| formula | space group | case | method | remark | result | measured |
|---|---|---|---|---|---|---|
| RbZnAlBr₆ | P312 | - | PBEsol | - | bulk modulus 17 GPa | - |
| CdClI | P3m1 | - | r2SCANh | - | calculated band gap 3.1 eV | - |
| TiRh2Al3 | P4/mmm | - | PBEsol | - | volume 14 Å³/atom | - |
| CaLaRu₂Sn₂ | P4mm | +1.5% biaxial strain in the (001) plane | MACE-MPA-0 (machine-learned potential) | - | energy relative to the unstrained cell 4.361 meV/atom; mean in-plane stress, positive in tension 1.855 GPa | - |
| chalcopyrite zinc germanium diarsenide | I-42d | -3% uniaxial strain along [100] | evGW0@r2SCAN | - | calculated smallest direct gap 1.125 eV | unstrained ZnGeAs2 (chalcopyrite, I-42d): band gap = 1.15 eV (300 K) |
| CaMgF₄ | I4₁/a | - | SevenNet-0 (machine-learned potential) | - | volume 13 Å³/atom | - |
| RuPSe | P2₁/c | at 3 GPa | HSE06 | - | calculated smallest direct gap 1.635 eV | - |
| MgInZr8Cu2 | I4/mmm | - | PBEsol | - | formation energy -0.1 eV/atom | - |
| Cs₂K₃LiF₆ | C2 | - | r2SCAN | - | volume 20 Å³/atom | - |
| Hf₂NbSe₂Te₄ | P3m1 | +0.5% uniaxial strain along [11-20] | HSE06+D3(BJ) | - | calculated band gap 0.0 eV | - |
| Ba₂HgO₂Cl₂ | C2/m | on the lattice of Sr2HgO2Cl2 | DSH | - | calculated band gap 6.8 eV | - |
| Mg₃ZnNi₂In₃ | P-62m | - | r2SCAN | doubtful: the k-mesh, or the interpolation on it, may be too coarse | lattice constant a 7.500 Å; lattice constant c 3.213 Å | - |
| β-lutetium disilicate | - | at 16 GPa | r2SCAN | - | static dielectric constant 9 | - |
| Li₂ZrCl₆ (lithium hexachlorozirconate) | R-3 | - | rVV10 | - | volume 22 Å³/atom | - |
| Ba₂Sb₂O₅ | P2₁/c | - | LAK | - | calculated band gap 2.4 eV | - |
| Ti₂Sn | Cmmm | - | PBEsol | - | density of states within about 0.2 eV of the Fermi level 1.051 states/eV per atom | - |